First-principles data

[r2SCAN+SOC] Pb4Se2TeS (Cm) (remark: doubtful: it includes the strain energy of another functional's geometry): alloy formation enthalpy from the C2/m parent compounds Pb2SeTe and Pb2SeS = 6.553 meV/atom